Simulation summary

Crystal	Symmetry	Method	Result
C10H9NO2Se	P-1	r²SCAN+rVV10	valence-band hole effective mass at an angle of 12° to a 2.6 mₑ; hole mass 11° off [01−1] 5.3 mₑ; hole mass 21° off [011] 23 mₑ
C9H12O4	P1	r²SCAN+rVV10	valence-band hole effective mass at an angle of 7° to a 6.7 mₑ; hole effective mass at 16° from the normal to the ac plane 23 mₑ
Na3Sc3GeO8	R-3m	DFT (r2SCAN)	effective hole mass parallel to the ab plane 2.9 mₑ; hole effective mass along the c axis 4.8 mₑ
Cs2MnF5	P4/mmm	r²SCAN+U	hole effective mass along the c axis 1.0 mₑ